DFT results

[HSE06] GeSe (Pnma): calculated layer band gap = 1.92 eV
[r2SCAN+rVV10] Co2PtNb4Se12 (C2/m): calculated layer band gap = 0.00 eV
[HSE06] Al2Te5 (C2/m): calculated layer band gap = 1.92 eV
[HSE06] PdS2 (C2/m): calculated layer band gap = 1.93 eV
[HSE06] trigonal CaZn₂(BO₃)₂ (P-3, No. 147): calculated layer band gap = 5.50 eV
[r2SCAN+rVV10] NpHBr5 (C2/c): calculated layer band gap = 1.29 eV, calculated layer band gap with spin-orbit coupling = 1.20 eV
[r2SCAN+rVV10] monoclinic C₂H₉BKN (P2₁/c, No. 14): calculated layer band gap = 4.10 eV, calculated layer least direct gap = 4.18 eV
[HSE06] Ge2P2Se6 (Pc): calculated layer band gap = 2.53 eV
[HSE06] monoclinic PbSbS₂Cl (P2₁/m, No. 11): calculated layer band gap = 1.97 eV
[r2SCAN+rVV10] monoclinic SnTeS₄ (P2/m, No. 10): calculated layer band gap = 1.01 eV, calculated layer least direct gap = 1.27 eV, calculated layer band gap with spin-orbit coupling = 1.01 eV
[HSE06] trigonal BiSeAt (P3m1, No. 156): calculated layer band gap = 2.03 eV
[HSE06] orthorhombic sodium hydroxide (Cmcm, No. 63): calculated layer band gap = 4.23 eV